First-principles data

| crystal | space group | theory | atomic volume [Å^3/atom] |
|---|---|---|---|
| K4H3F | I4/mmm | r2SCAN | 21 |
| Co₂Al₃Si | Pn3̄m, No. 224 | LDA | 14 |
| IrAsTe | Pmn2₁, No. 31 | SCAN0 | 20 |
| NbTiN | P4/nmm | r2SCAN+SOC | 13 |